DFT results

formula; symmetry; system; method; remark; result
MnPd4CuGa2; P4/mmm; at 1.5 GPa; DFT-PBEsol; -; "mean density of states in a window of roughly ±0.4 eV centred on EF 0.403 states/eV per atom; largest atomic spin magnetic moment 3.696 μ_B"
Ca2Ti2SnO8; C2/m; -; DFT (LDA); doubtful; average electron effective mass 2.11 mₑ
Hf2Ge; I4/mcm; -; DFT-PBEsol; -; mean density of states in a window of roughly ±0.2 eV centred on EF 0.407 states/eV per atom
In3BSb4; Amm2; -; DFT-HSE06; doubtful: it includes the strain energy of another functional's geometry; enthalpy of formation 0.12 eV per atom